Computed values

Crystal  Symmetry  Theory  Linear dichroism of the P K edge [Mb]  Depth of the P K edge's first peak under the conduction band by the Bethe-Salpeter equation [eV]
SiPF7  P1  BSE on r²SCAN  1.88  7.1